## PbCoF₄ (C2/m, No. 12)
PBEsol+DMFT results
maximum PM-phase persistent d-shell moment: 2.941 Bohr magnetons
largest unscreened (instantaneous) d-shell local moment: 2.954 Bohr magnetons

## Ti2BiAs (R-3m), on the lattice of Zr2BiAs
PBEsol+DMFT results
maximum PM-phase persistent d-shell moment: 0.261 Bohr magnetons
largest unscreened (instantaneous) d-shell local moment: 1.685 Bohr magnetons
mass enhancement factor: 1.313

## Ru₂IrCo₃Ni₂ (Pmmm, No. 47), +1.5% biaxial strain in the (001) plane
PBEsol+DMFT results
maximum PM-phase persistent d-shell moment: 0.949 Bohr magnetons
largest unscreened (instantaneous) d-shell local moment: 1.670 Bohr magnetons
mass enhancement factor: 1.975

## Nb₂SnReSe₈ (Cm, No. 8), +1.5% uniaxial strain along [010]
PBEsol+DMFT results
maximum PM-phase persistent d-shell moment: 0.166 Bohr magnetons
largest unscreened (instantaneous) d-shell local moment: 1.705 Bohr magnetons
mass enhancement factor: 1.093

## YMn₂PbSi (I4mm, No. 107)
PBEsol+DMFT results
remark: not the ground state
maximum PM-phase persistent d-shell moment: 2.421 Bohr magnetons
largest unscreened (instantaneous) d-shell local moment: 2.904 Bohr magnetons

## RuBi₆O₁₂ (R3̄, No. 148)
PBEsol+DMFT results
maximum PM-phase persistent d-shell moment: 1.460 Bohr magnetons
largest unscreened (instantaneous) d-shell local moment: 2.144 Bohr magnetons
mass enhancement factor: 2.225

## C₁₆H₂₄Br₄CuN₂ (C2, No. 5)
PBEsol+DMFT results
remark: doubtful: the run may have ended in a false, metastable or unconverged electronic or spin state
maximum PM-phase persistent d-shell moment: 0.085 Bohr magnetons
largest unscreened (instantaneous) d-shell local moment: 0.337 Bohr magnetons
mass enhancement factor: 1.026

## TiBr₂Cl (Amm2, No. 38), +1% biaxial strain in the (100) plane, other dimensions held
PBEsol+DMFT results
maximum PM-phase persistent d-shell moment: 0.515 Bohr magnetons
largest unscreened (instantaneous) d-shell local moment: 1.431 Bohr magnetons
mass enhancement factor: 1.647

## Ba3Ta2CrO9 (P-3m1)
PBEsol+DMFT results
maximum PM-phase persistent d-shell moment: 2.780 Bohr magnetons
largest unscreened (instantaneous) d-shell local moment: 2.939 Bohr magnetons

## MnCuZn₆ (P4/mmm, No. 123), +3% biaxial strain in the (001) plane
PBEsol+DMFT results
maximum PM-phase persistent d-shell moment: 2.646 Bohr magnetons
largest unscreened (instantaneous) d-shell local moment: 2.942 Bohr magnetons

## MgMnCoPt (F4̄3m, No. 216)
PBEsol+DMFT results
maximum PM-phase persistent d-shell moment: 3.728 Bohr magnetons
largest unscreened (instantaneous) d-shell local moment: 3.850 Bohr magnetons

## Mn2Pd3Ni (C2/m), -2.4% uniaxial strain along [010]
PBEsol+DMFT results
maximum PM-phase persistent d-shell moment: 3.991 Bohr magnetons
largest unscreened (instantaneous) d-shell local moment: 4.076 Bohr magnetons

## WMnFeGa (F4̄3m, No. 216)
PBEsol+DMFT results
maximum PM-phase persistent d-shell moment: 0.099 Bohr magnetons
largest unscreened (instantaneous) d-shell local moment: 1.821 Bohr magnetons
mass enhancement factor: 1.227

## Mo₂Ni₃Au₃ (Pmmn, No. 59)
PBEsol+DMFT results
maximum PM-phase persistent d-shell moment: 0.794 Bohr magnetons
largest unscreened (instantaneous) d-shell local moment: 2.011 Bohr magnetons
mass enhancement factor: 1.451

## Fe₂Pt₇ (P3̄1m, No. 162), +1.5% uniaxial strain along [0001]
PBEsol+DMFT results
maximum PM-phase persistent d-shell moment: 2.826 Bohr magnetons
largest unscreened (instantaneous) d-shell local moment: 2.978 Bohr magnetons

## fcc nickel, +1.5% biaxial strain in the (110) plane
PBEsol+DMFT results
maximum PM-phase persistent d-shell moment: 0.321 Bohr magnetons
largest unscreened (instantaneous) d-shell local moment: 1.041 Bohr magnetons
mass enhancement factor: 2.280